Computed values

formula  symmetry  case  method  remark  result
ordered Hf0.5Zr0.5O2  P-4m2  point defect F_O (next to 2 Zr), 25% F-doped  DFT (PBEsol)  doubtful  net spin moment of the cell 0.102 μB; largest spin moment on one atom 0.069 μB
PtPd  I41/amd  (110) surface, 5.6 Å film  DFT (PBE)  -  work function 5.22 eV